DFT results

Calculations on SrTi2SnO6 [P4/mmm, #123] with MACE-MPA-0+D3(BJ) (machine-learned potential) yield a ΔHf of -2.9 eV per atom.
With SevenNet-0 (machine-learned potential), we obtain for CdZnS2 [P-6m2] (remark: doubtful: it includes the strain energy of another functional's geometry) a ΔHf of -0.5 eV per atom.
Calculations on HfWTe4 [P2/m, #10] with rev-vdW-DF2 yield a ΔHf of -0.3 eV per atom.
Calculations on Ga3SbTe6 [R3m] with DFT-LDA yield a ΔHf of -0.2 eV per atom.
Calculations on MgZn2SeTe2 [Cm] with MACE-MPA-0 (machine-learned potential) yield a ΔHf of -0.7 eV per atom.
Calculations on Ru2GeSi [P21, #4] with DFT (PBE) (remark: doubtful: it includes the strain energy of another functional's geometry) yield a ΔHf of -0.4 eV per atom.
Calculations on TiNbWN3 [Pm] with DFT (PBEsol) yield a ΔHf of -1.3 eV per atom.
Calculations on Mg5S2Se2Te [R3m, #160] with RPBE yield a ΔHf of -1.2 eV per atom.
With DFT (PBE), we obtain for ZrPtGe [F-43m, #216] a ΔHf of -1.0 eV per atom.
Calculations on WVS4 [P-6m2] with DFT (PBE) (remark: doubtful: it includes the strain energy of another functional's geometry) yield a ΔHf of -1.0 eV per atom.
Calculations on K2GeBr6 [P21/c, #14] with DFT (PBE) yield a ΔHf of -1.2 eV per atom.
Calculations on HfMnCo [Imma, #74] with SevenNet-0 (machine-learned potential) (remark: not the ground state) yield a ΔHf of -0.3 eV per atom.
With DFT-LDA, we obtain for InGaAlAs3 [Cm] (remark: doubtful: it includes the strain energy of another functional's geometry) a ΔHf of -0.3 eV per atom.
Calculations on HfTi3O8 [P-4m2, #115] with r2SCAN meta-GGA yield a ΔHf of -3.3 eV per atom.
Calculations on YCuOTe [P3m1] with DFT (PBE) yield a ΔHf of -1.5 eV per atom.
Calculations on SnGeO2 [Cmc21] with DFT-LDA yield a ΔHf of -1.2 eV per atom.